DFT results

## monoclinic LiO₈ [Cm], at 6 GPa
PET-OMAD-S (machine-learned potential) results
volume per atom: 9.2 Å^3/atom

## monoclinic NiCu₂ [C2/m]
SevenNet-0 (machine-learned potential) results
volume per atom: 11.5 Å^3/atom

## orthorhombic FeTaO₄ (iron orthotantalate) [F222]
PET-OMat-S (machine-learned potential) results
volume per atom: 12.8 Å^3/atom

## Cu2GaBTe4 [I-4]
SevenNet-l3i5+D3(BJ) (machine-learned potential) results
volume per atom: 24.1 Å^3/atom

## cristobalite-type PNO [I2₁2₁2₁]
PET-MAD-S 1.6 (machine-learned potential) results
volume per atom: 12.5 Å^3/atom

## rhombohedral ordered Cd₀.₂₅Hg₀.₇₅S [R3m], at 0.5 GPa
hybrid DFT (HSE06) results
volume per atom: 25.7 Å^3/atom

## cubic ZnGaAl [F4̄3m]
DFT (PBEsol) results
volume per atom: 17.5 Å^3/atom

## orthorhombic SrVNO₂ [Ima2]
PET-OMAD-S (machine-learned potential) results
volume per atom: 11.7 Å^3/atom